Simulation summary

Calculations on the Ta<sub>Bi</sub> defect in rhombohedral Bi<sub>2</sub>Se<sub>3</sub> (using elemental reference phases for the atomic chemical potentials) with rev-vdW-DF2 with HSE06 band edges (remark: not checked against measurements) yield a formation energy with Fermi level in mid gap of -0.82 eV and a most stable charge with Fermi level in mid gap of 2 e.